DFT results

LAK on r²SCAN geometries gives an O atom (bonded to 2 In and 1 Ga at 1.86 to 2.14 Å) in amorphous InGaZnO$_4$ (a-InGaZnO$_4$) (pristine, quenched model 8) (remark: such values missed their lab check; a learned potential made the glass) a quadrupole coupling C_Q of ¹⁷O of 3.98 MHz. LAK on r²SCAN geometries gives an O atom (bonded to 3 In and 1 Zn; 3.52 Å from the defect) at an O vacancy (charge +2; the missing O was bonded to 1 In and 2 Ga; nearest metals In at 2.0 Å, Ga at 2.6 Å, Ga at 2.7 Å, Zn at 3.1 Å and Zn at 3.3 Å) in amorphous mixed oxide of indium, gallium and zinc in the atomic proportions 2:1:1 (remark: such values missed their lab check; a learned potential made the glass) a quadrupole coupling C_Q of ¹⁷O of 1.56 MHz. LAK on r²SCAN geometries predicts that an O atom (bonded to 3 Ga at 1.85 to 1.94 Å) (the lower in coupling of 2 such) in amorphous Ga$_2$O$_3$ (a-Ga$_2$O$_3$) (pristine, quenched model 1) (remark: such values missed their lab check; a learned potential made the glass; the sign means little, as η is near 1) has a quadrupole coupling C_Q of ¹⁷O of 3.91 MHz. r2SCAN gives an O atom (bonded to 2 In and 1 Zn; 3.52 Å from the defect) at interstitial H (charge -1; as H on metal; nearest metals Ga at 1.6 Å, Zn at 2.1 Å, In at 2.7 Å, Zn at 3.2 Å and Ga at 3.3 Å) in amorphous mixed oxide of indium, gallium and zinc in the atomic proportions 1:3:6 (remark: such values missed their lab check; a learned potential made the glass; usually not the lowest form at this charge; includes a lasting rearrangement of the glass) a quadrupole coupling C_Q of ¹⁷O of 5.14 MHz and a field-gradient asymmetry η of 0.50. r2SCAN gives an O atom (bonded to 3 In and 1 Zn; 3.46 Å from the defect) at interstitial H (charge -1; as H on metal; nearest metals In at 1.8 Å, Ga at 1.9 Å, Zn at 3.3 Å, In at 3.4 Å and In at 3.4 Å) in amorphous mixed oxide of indium, gallium and zinc in the atomic proportions 2:2:1 (remark: such values missed their lab check; a learned potential made the glass; usually not the lowest form at this charge; includes a lasting rearrangement of the glass) a quadrupole coupling C_Q of ¹⁷O of 2.46 MHz and a field-gradient asymmetry η of 0.17. HSE06 on r²SCAN geometries gives an O atom (bonded to 2 In and 1 Zn; 2.96 Å from the defect) at an O vacancy (charge 0; the missing O was bonded to 3 In and 1 Zn; nearest metals In at 1.7 Å, In at 2.1 Å, Zn at 2.3 Å, In at 2.4 Å and Zn at 3.3 Å) in amorphous mixed oxide of indium, gallium and zinc in the atomic proportions 4:1:1 (remark: such values missed their lab check; a learned potential made the glass; it may ionize in a larger cell) a quadrupole coupling C_Q of ¹⁷O of 4.55 MHz. HSE06 on r²SCAN geometries gives an O atom (bonded to 4 Zn; 2.81 Å from the defect) at an O vacancy (charge 0; the missing O was bonded to 1 In and 3 Zn; nearest metals Zn at 1.7 Å, In at 1.9 Å, Zn at 1.9 Å, Zn at 2.2 Å and Zn at 3.0 Å) in a-In-Zn-O (cation ratio In:Zn = 1:3) (remark: such values missed their lab check; a learned potential made the glass; it may ionize in a larger cell) a quadrupole coupling C_Q of ¹⁷O of 2.44 MHz. LAK on r²SCAN geometries gives an O atom (bonded to 3 In, 1 Ga and 1 Zn; to 2 In and 1 Ga without the defect; 3.64 Å from the defect) at interstitial H (charge -1; as H on metal; nearest metals Ga at 1.7 Å, In at 1.9 Å, Zn at 2.2 Å, Ga at 3.0 Å and In at 3.4 Å) in amorphous mixed oxide of indium, gallium and zinc in the atomic proportions 3:1:2 (remark: such values missed their lab check; a learned potential made the glass; the structure isn't a minimum in HSE06; usually not the lowest form at this charge; the sign means little, as η is near 1) a quadrupole coupling C_Q of ¹⁷O of -1.69 MHz. r2SCAN gives an O atom (bonded to 2 In and 1 Zn; to 3 In and 1 Zn without the defect; 3.28 Å from the defect) at an O vacancy (charge 0; the missing O was bonded to 3 In and 1 Ga; nearest metals Ga at 1.6 Å, In at 1.8 Å, In at 2.4 Å, In at 2.7 Å and In at 3.4 Å) in amorphous mixed oxide of indium, gallium and zinc in the atomic proportions 3:1:1 (remark: such values missed their lab check; a learned potential made the glass) a quadrupole coupling C_Q of ¹⁷O of 3.25 MHz and a field-gradient asymmetry η of 0.54. LAK on r²SCAN geometries predicts that an O atom (bonded to 3 Ga at 1.83 to 1.96 Å) in amorphous mixed oxide of indium, gallium and zinc in the atomic proportions 1:3:2 (pristine, quenched model 1) (remark: such values missed their lab check; a learned potential made the glass) has a quadrupole coupling C_Q of ¹⁷O of 4.05 MHz. LAK on r²SCAN geometries gives an O atom (of a hydroxyl; neighbours Zn at 2.17 Å (which has 5 O), In at 2.28 Å (6 O), In at 2.30 Å (6 O); H at 0.972 Å; 0.97 Å from the defect) at interstitial H (charge -1; as a hydroxyl; nearest metals In at 2.3 Å, In at 2.7 Å, Zn at 2.8 Å, In at 2.8 Å and Zn at 3.0 Å) in amorphous In-Zn oxide (In:Zn = 1:1) (remark: such values missed their lab check; a learned potential made the glass; it may ionize in a larger cell; metals trap two of the electrons, and in HSE06 such forms are almost never as stable as charge +1; includes a lasting rearrangement of the glass) a quadrupole coupling C_Q of ¹⁷O of -6.79 MHz and a field-gradient asymmetry η of 0.43. LAK on r²SCAN geometries gives an O atom (bonded to 3 In; 3.31 Å from the defect) at an O vacancy holding one H (charge -1; as H on metal; the missing O was bonded to 3 In; nearest metals In at 2.1 Å, In at 2.1 Å, In at 3.1 Å, In at 3.6 Å and Ga at 3.7 Å) in amorphous In-Ga-Zn oxide (In:Ga:Zn = 10:1:1) (remark: such values missed their lab check; a learned potential made the glass; it may ionize in a larger cell; metals trap two of the electrons, and in HSE06 such forms are almost never as stable as charge +1; includes a lasting rearrangement of the glass) a quadrupole coupling C_Q of ¹⁷O of 3.93 MHz. LAK on r²SCAN geometries gives an O atom (bonded to 3 Ga; 2.65 Å from the defect) at interstitial H (charge +1; as a hydroxyl; nearest metals Ga at 2.3 Å, Ga at 2.3 Å, Ga at 2.5 Å, Ga at 2.9 Å and In at 3.2 Å) in a-In-Ga-O (cation ratio In:Ga = 1:1) (remark: such values missed their lab check; a learned potential made the glass) a quadrupole coupling C_Q of ¹⁷O of 5.26 MHz. LAK on r²SCAN geometries predicts that an O atom (bonded to 1 Ga and 3 Zn; 2.85 Å from the defect) at interstitial H (charge +1; as a hydroxyl; nearest metals Zn at 2.4 Å, Zn at 2.4 Å, Zn at 2.6 Å, Zn at 2.8 Å and Zn at 2.8 Å) in a-Ga-Zn-O (cation ratio Ga:Zn = 1:5) (remark: such values missed their lab check; a learned potential made the glass; includes a lasting rearrangement of the glass) has a quadrupole coupling C_Q of ¹⁷O of -2.16 MHz. r2SCAN predicts that an O atom (bonded to 4 In; 3.27 Å from the defect) at interstitial H (charge -1; as a hydroxyl; nearest metals In at 2.3 Å, In at 2.5 Å, Zn at 2.5 Å, In at 2.6 Å and In at 2.8 Å) in amorphous mixed oxide of indium, gallium and zinc in the atomic proportions 4:2:3 (remark: such values missed their lab check; a learned potential made the glass; metals trap two of the electrons, and in HSE06 such forms are almost never as stable as charge +1) has a quadrupole coupling C_Q of ¹⁷O of -1.85 MHz and a field-gradient asymmetry η of 0.29. LAK on r²SCAN geometries predicts that an O atom (bonded to 2 In and 1 Ga; 3.92 Å from the defect) at interstitial H (charge +1; as a hydroxyl; nearest metals Ga at 2.4 Å, Zn at 2.7 Å, In at 2.7 Å, Ga at 2.8 Å and In at 3.0 Å) in amorphous mixed oxide of indium, gallium and zinc in the atomic proportions 1:2:1 (remark: such values missed their lab check; a learned potential made the glass) has a quadrupole coupling C_Q of ¹⁷O of 4.61 MHz. r²SCAN with semicore states gives an O atom (bonded to 3 In and 1 Zn at 2.02 to 2.31 Å) in amorphous mixed oxide of indium, gallium and zinc in the atomic proportions 5:1:3 (pristine, quenched model 3) (remark: such values missed their lab check; a learned potential made the glass) a quadrupole coupling C_Q of ¹⁷O of 3.21 MHz.